{"compound": "aluminium", "space_group": "Fm-3m", "system": "interstitial O paired with Si substituting for Al, separated by 3.29 Å, 2 host atoms adjacent to both, 4 Al around O, 108-site supercell", "method": "r2SCAN", "nearest O–Al separation [Å]": 1.87}
{"compound": "nickel monoaluminide", "space_group": "Pm-3m", "system": "O_i migration, O surrounded by 3 Al and 2 Ni at the rate-determining saddle point for three-dimensional diffusion", "method": "r2SCAN", "nearest O–Al separation [Å]": 1.82, "nearest O–Ni separation [Å]": 1.89, "O offset from the nearest ideal Ni position [Å]": 1.47, "O jump distance [Å]": 1.00}